Simulation summary

| compound | case | functional | remark | result |
|---|---|---|---|---|
| amorphous indium-zinc oxide (1:2 In:Zn) | O atom (bonded to 2 In and 2 Zn; 2.60 Å from the defect) at an O vacancy (charge +2; the missing O was bonded to 2 In and 2 Zn; nearest metals Zn at 2.2 Å, In at 2.5 Å, In at 2.6 Å, Zn at 2.7 Å and Zn at 3.1 Å) | DFT (r2SCAN) | such values missed their lab check; a learned potential made the glass | quadrupole coupling C_Q of ¹⁷O -2.59 MHz; field-gradient asymmetry η 0.64 |
| amorphous indium-gallium oxide (1:2 In:Ga) | O atom (bonded to 2 In and 1 Ga at 1.89 to 2.15 Å), defect-free, quenched sample 8 | LAK on r2SCAN geometries | such values missed their lab check; a learned potential made the glass | quadrupole coupling C_Q of ¹⁷O 4.48 MHz |
| amorphous In-Ga-Zn oxide (In:Ga:Zn = 1:3:6) | O atom (bonded to 2 In and 2 Zn; 3.23 Å from the defect) at an O vacancy holding two H (charge +2; as one H on metal and a hydroxyl; the missing O was bonded to 3 In and 1 Zn; nearest metals In at 2.2 Å, In at 2.4 Å, Zn at 2.5 Å, In at 3.1 Å and In at 3.2 Å) | DFT (r2SCAN) | such values missed their lab check; a learned potential made the glass | quadrupole coupling C_Q of ¹⁷O -2.43 MHz; field-gradient asymmetry η 0.87 |
| amorphous In-Ga-Zn oxide (In:Ga:Zn = 3:2:1) | O atom (bonded to 4 In at 2.14 to 2.44 Å), defect-free, quenched sample 4 | LAK on r2SCAN geometries | such values missed their lab check; a learned potential made the glass | quadrupole coupling C_Q of ¹⁷O 3.16 MHz |
| amorphous gallium-zinc oxide (1:1 Ga:Zn) | O atom (bonded to 2 Ga and 1 Zn; to 2 Ga and 2 Zn without the defect; 3.69 Å from the defect) at an O vacancy (charge +2; the missing O was bonded to 2 Ga and 1 Zn; nearest metals Zn at 2.1 Å, Ga at 2.1 Å, Ga at 2.5 Å, Ga at 3.1 Å and Ga at 3.7 Å) | HSE06 on r2SCAN geometries | such values missed their lab check; a learned potential made the glass; includes a lasting rearrangement of the glass; the sign means little, as η is near 1 | quadrupole coupling C_Q of ¹⁷O 5.24 MHz |
| amorphous indium-zinc oxide (5:1 In:Zn) | O atom (bonded to 3 In; 1.88 Å from the defect) at interstitial H (charge +1; as a hydroxyl; nearest metals In at 2.6 Å, In at 2.8 Å, In at 2.9 Å, In at 2.9 Å and In at 3.1 Å) | LAK on r2SCAN geometries | such values missed their lab check; a learned potential made the glass | quadrupole coupling C_Q of ¹⁷O 3.65 MHz |
| non-crystalline In–Ga–Zn oxide with [In]:[Ga]:[Zn] = 2:1:1 | O atom (bonded to 3 In and 1 Ga; 3.38 Å from the defect) at an O vacancy holding one H (charge +1; as H on metal; the missing O was bonded to 1 In, 2 Ga and 1 Zn; nearest metals Ga at 1.8 Å, Zn at 1.8 Å, In at 2.2 Å, Ga at 2.9 Å and In at 3.7 Å) | HSE06 on r2SCAN geometries | such values missed their lab check; a learned potential made the glass; the sign means little, as η is near 1 | quadrupole coupling C_Q of ¹⁷O -3.82 MHz |
| amorphous In-Zn oxide (In:Zn = 2:1) | O atom (bonded to 3 In and 1 Zn; 3.21 Å from the defect) at an O vacancy (charge +2; the missing O was bonded to 3 In and 1 Zn; nearest metals In at 2.3 Å, In at 2.5 Å, In at 2.6 Å, In at 2.8 Å and Zn at 2.9 Å) | HSE06 on r2SCAN geometries | such values missed their lab check; a learned potential made the glass; includes a lasting rearrangement of the glass; the sign means little, as η is near 1 | quadrupole coupling C_Q of ¹⁷O -2.99 MHz |
| amorphous In2O3 | O atom (bonded to 4 In; to 3 In without the defect; 3.97 Å from the defect) at interstitial H (charge -1; as a hydroxyl; nearest metals In at 2.4 Å, In at 2.5 Å, In at 2.7 Å, In at 2.9 Å and In at 2.9 Å) | HSE06 on r2SCAN geometries | such values missed their lab check; a learned potential made the glass; it may ionize in a larger cell; metals trap two of the electrons, and in HSE06 such forms are almost never as stable as charge +1; includes a lasting rearrangement of the glass | quadrupole coupling C_Q of ¹⁷O 3.59 MHz |
| amorphous indium-gallium oxide (1:5 In:Ga) | O atom (bonded to 3 Ga; 3.48 Å from the defect) (the lower in coupling of 2 such) at an O vacancy (charge +2; the missing O was bonded to 3 Ga; nearest metals Ga at 2.2 Å, Ga at 2.6 Å, Ga at 2.9 Å, Ga at 3.1 Å and Ga at 3.1 Å) | LAK on r2SCAN geometries | such values missed their lab check; a learned potential made the glass | quadrupole coupling C_Q of ¹⁷O 5.29 MHz |
| amorphous indium-gallium oxide (3:1 In:Ga) | O atom (bonded to 4 In; 3.16 Å from the defect) at an O vacancy holding one H (charge -1; as H on metal; the missing O was bonded to 4 In; nearest metals In at 2.0 Å, In at 2.3 Å, In at 2.3 Å, In at 2.3 Å and In at 3.6 Å) | HSE06 on r2SCAN geometries | such values missed their lab check; a learned potential made the glass; it may ionize in a larger cell; metals trap two of the electrons, and in HSE06 such forms are almost never as stable as charge +1 | quadrupole coupling C_Q of ¹⁷O -3.67 MHz |
| non-crystalline In–Ga–Zn oxide with [In]:[Ga]:[Zn] = 10:1:1 | O atom (bonded to 3 In and 1 Ga; 3.13 Å from the defect) at interstitial H (charge -1; as H on metal; nearest metals In at 1.9 Å, In at 2.2 Å, Ga at 2.9 Å, Zn at 2.9 Å and In at 3.1 Å) | HSE06 on r2SCAN geometries | such values missed their lab check; a learned potential made the glass; usually not the lowest form at this charge | quadrupole coupling C_Q of ¹⁷O -3.89 MHz |
| non-crystalline In–Ga–Zn oxide with [In]:[Ga]:[Zn] = 2:1:3 | O atom (bonded to 1 In, 1 Ga and 1 Zn; 3.30 Å from the defect) at interstitial H (charge +1; as a hydroxyl; nearest metals In at 2.7 Å, In at 2.8 Å, Zn at 2.8 Å, Zn at 2.8 Å and Ga at 3.1 Å) | LAK on r2SCAN geometries | such values missed their lab check; a learned potential made the glass; includes a lasting rearrangement of the glass | quadrupole coupling C_Q of ¹⁷O 4.65 MHz |
| amorphous indium-gallium oxide (2:1 In:Ga) | O atom (bonded to 2 In and 1 Ga; 2.68 Å from the defect) at interstitial H (charge -1; as a hydroxyl; nearest metals Ga at 2.3 Å, Ga at 2.4 Å, In at 2.6 Å, In at 2.8 Å and Ga at 3.0 Å) | HSE06 on r2SCAN geometries | such values missed their lab check; a learned potential made the glass; it may ionize in a larger cell; metals trap two of the electrons, and in HSE06 such forms are almost never as stable as charge +1; includes a lasting rearrangement of the glass | quadrupole coupling C_Q of ¹⁷O 5.50 MHz |
| amorphous gallium-zinc oxide (1:2 Ga:Zn) | O atom (bonded to 2 Ga and 1 Zn; 3.58 Å from the defect) at an O vacancy holding one H (charge +1; as H on metal; the missing O was bonded to 1 Ga and 2 Zn; nearest metals Ga at 1.7 Å, Zn at 1.9 Å, Zn at 3.3 Å, Zn at 3.3 Å and Ga at 3.3 Å) | DFT (r2SCAN) | such values missed their lab check; a learned potential made the glass | quadrupole coupling C_Q of ¹⁷O 4.79 MHz; field-gradient asymmetry η 0.80 |
| non-crystalline In–Ga–Zn oxide with [In]:[Ga]:[Zn] = 1:4:1 | O atom (bonded to 3 Ga; 3.20 Å from the defect) at interstitial H (charge +1; as a hydroxyl; nearest metals Zn at 2.4 Å, Ga at 2.6 Å, In at 2.7 Å, Ga at 2.9 Å and Ga at 3.3 Å) | DFT (r2SCAN) | such values missed their lab check; a learned potential made the glass | quadrupole coupling C_Q of ¹⁷O 4.05 MHz; field-gradient asymmetry η 0.53 |
| amorphous Ga2O3 | O atom (bonded to 3 Ga at 1.83 to 2.01 Å) (the highest in coupling of 5 such), defect-free, quenched sample 6 | LAK on r2SCAN geometries | such values missed their lab check; a learned potential made the glass | quadrupole coupling C_Q of ¹⁷O 5.98 MHz |
| amorphous gallium-zinc oxide (5:1 Ga:Zn) | O atom (bonded to 3 Ga at 1.84 to 1.93 Å) (the lower in coupling of 2 such), defect-free, quenched sample 3 | LAK on r2SCAN geometries | such values missed their lab check; a learned potential made the glass | quadrupole coupling C_Q of ¹⁷O 5.58 MHz |
| amorphous gallium-zinc oxide (1:5 Ga:Zn) | O atom (bonded to 3 Zn at 1.85 to 1.88 Å), defect-free, quenched sample 3 | r2SCAN with semicore states | such values missed their lab check; a learned potential made the glass | quadrupole coupling C_Q of ¹⁷O 4.82 MHz |
| amorphous InGaZnO4 | O atom (bonded to 1 In and 2 Ga; 3.67 Å from the defect) at interstitial H (charge +1; as a hydroxyl; nearest metals Ga at 2.5 Å, Ga at 2.5 Å, In at 2.8 Å, In at 2.8 Å and Ga at 3.2 Å) | DFT (r2SCAN) | such values missed their lab check; a learned potential made the glass; includes a lasting rearrangement of the glass | quadrupole coupling C_Q of ¹⁷O 5.65 MHz; field-gradient asymmetry η 0.59 |
| amorphous indium-zinc oxide (1:5 In:Zn) | O atom (of a hydroxyl; neighbours Zn at 2.04 Å (which has 4 O), Zn at 2.13 Å (4 O), Zn at 2.17 Å (5 O); H at 0.975 Å; 0.97 Å from the defect) at interstitial H (charge +1; as a hydroxyl; nearest metals Zn at 2.4 Å, Zn at 2.4 Å, Zn at 2.5 Å, Zn at 2.8 Å and Zn at 2.8 Å) | DFT (r2SCAN) | such values missed their lab check; a learned potential made the glass | quadrupole coupling C_Q of ¹⁷O -5.69 MHz; field-gradient asymmetry η 0.36 |
| non-crystalline In–Ga–Zn oxide with [In]:[Ga]:[Zn] = 4:1:1 | O atom (bonded to 3 In and 2 Zn at 2.18 to 2.34 Å), defect-free, quenched sample 6 | LAK on r2SCAN geometries | such values missed their lab check; a learned potential made the glass; the sign means little, as η is near 1 | quadrupole coupling C_Q of ¹⁷O -2.08 MHz |
| non-crystalline In–Ga–Zn oxide with [In]:[Ga]:[Zn] = 2:1:2 | O atom (bonded to 1 In and 3 Zn; 3.97 Å from the defect) at interstitial H (charge +1; as a hydroxyl; nearest metals Zn at 2.5 Å, Ga at 2.5 Å, Zn at 2.5 Å, In at 2.7 Å and In at 2.7 Å) | LAK on r2SCAN geometries | such values missed their lab check; a learned potential made the glass; includes a lasting rearrangement of the glass | quadrupole coupling C_Q of ¹⁷O 3.09 MHz |
| amorphous In-Ga-Zn oxide (In:Ga:Zn = 5:1:6) | O atom (bonded to 2 In and 1 Ga at 1.85 to 2.17 Å), defect-free, quenched sample 6 | LAK on r2SCAN geometries | such values missed their lab check; a learned potential made the glass | quadrupole coupling C_Q of ¹⁷O 2.99 MHz |